DFT results

formula; space group; case; functional; remark; vacuum work function [eV]
TiHf3Se8; #166; atomically thin sheet, number of layers: 2; DFT-LDA; -; 5.61
NiCo2Si3; -; (11-20) thin film, parent-cubic {110} orientation, thickness of about 8 Å, with replacement of the outermost cobalt by palladium; r2SCAN meta-GGA; -; 4.77
Nb2Se3; -; Ta(Nb) (site 1 of 2) in a sheet, 1 in every 14 substituted; OFR2; doubtful; 5.14
Nb2W3Mo4; P-3m1; (0001) surface, 16.6 Å film; r2SCAN+SOC; -; 4.10
AlRhRuTi(110) surface; #216; 4.3 Å thin film; HSE06 hybrid DFT; -; 4.59
In6Y2La(10-10) surface; #191; 7.4 Å thin film; DFT-LDA; -; 4.37
MoReS3Se; Cm; sheet, 1 layer; rVV10; doubtful; 4.39
GaSrBa2(110) surface; #123; 8.7 Å thin film; r2SCAN meta-GGA; -; 2.62
ZnAuCa4(110) surface; #123; 10.3 Å thin film; rev-vdW-DF2; -; 3.09
Zn4Ag(001) surface; #12; 16.5 Å thin film; DFT (PBEsol); -; 4.25
Pd4Sr2P3(100) surface; #119; 4.2 Å thin film; HSE06 hybrid DFT; doubtful; 3.81
In4Rh(001) surface; #123; 17.9 Å thin film; HSE06 hybrid DFT; -; 3.87